First-principles data

Task: estimate the r²SCAN+rVV10 result for rhombohedral As3Cd3GeHg3Se12Tl (R3, no. 146).
Answer: ρ_calc 6.03 g/cm³, E_hull (compound itself excluded from the hull) 36 meV/atom and cohesive energy 2.69 eV/atom

Q: What does r²SCAN give for CaSc3O2N2 (R-3m)?
A: The ρ_calc is 4.15 g/cm³, the E_hull (compound itself excluded from the hull) is 18 meV/atom, the cohesive energy is 6.42 eV/atom and the total density of states (TDOS) at EF is 0.14 per eV per atom.

Task: estimate the r²SCAN+rVV10 result for rhombohedral B2F14MgSb2 (R3, no. 146).
Answer: ρ_calc 3.72 g/cm³, E_hull (compound itself excluded from the hull) 38 meV/atom and cohesive energy 4.65 eV/atom

Q: What does r²SCAN give for Zr4Mo3Re3Tc2 (P-6m2)?
A: The ρ_calc is 11.05 g/cm³, the E_hull (compound itself excluded from the hull) is 28 meV/atom, the cohesive energy is 6.47 eV/atom and the total density of states (TDOS) at EF is 0.96 per eV per atom.

As measured, K2TiCl6 (Fm-3m) has a density of 2.4 g/cm³ (298 K).
Q: What does r²SCAN+U+rVV10 give for K2TiCl6 (P21/c) (no spin)?
A: The ρ_calc is 2.46 g/cm³.

Q: What does r²SCAN+rVV10 give for SnTe3 (P4/mmm)?
A: The ρ_calc is 6.55 g/cm³, the E_hull (compound itself excluded from the hull) is 60 meV/atom, the cohesive energy is 2.83 eV/atom and the total density of states (TDOS) at EF is 0.44 per eV per atom.

Task: estimate the r²SCAN result for trigonal Al3O13SbSiTi2 (P3, no. 143).
Answer: ρ_calc 3.94 g/cm³ and cohesive energy 6.12 eV/atom

Q: What does r²SCAN+rVV10 give for GaAlGeSiAs2 (P3m1)?
A: The ρ_calc is 4.34 g/cm³, the E_hull (compound itself excluded from the hull) is 27 meV/atom and the cohesive energy is 3.95 eV/atom.

Q: What does r²SCAN give for cubic TiPt6Sn intermetallic (Fm-3m, no. 225)?
A: The ρ_calc is 17.68 g/cm³, the E_hull (compound itself excluded from the hull) is 53 meV/atom, the cohesive energy is 5.84 eV/atom and the total density of states (TDOS) at EF is 0.23 per eV per atom.

Task: estimate the r²SCAN result for tetragonal Cu4Se2TeTl (P4/mmm, no. 123).
Answer: ρ_calc 7.58 g/cm³, E_hull (compound itself excluded from the hull) 9 meV/atom, cohesive energy 3.34 eV/atom and total density of states (TDOS) at EF 0.19 per eV per atom

Q: What does r²SCAN give for trigonal Br2C3Zr4 (P-3m1, no. 164)?
A: The ρ_calc is 5.99 g/cm³, the E_hull (compound itself excluded from the hull) is 9 meV/atom, the cohesive energy is 6.59 eV/atom and the total density of states (TDOS) at EF is 0.17 per eV per atom.

Task: estimate the r²SCAN+rVV10 result for AgAl2AsTe2 (I-4m2).
Answer: ρ_calc 4.94 g/cm³, E_hull (compound itself excluded from the hull) 37 meV/atom and cohesive energy 3.55 eV/atom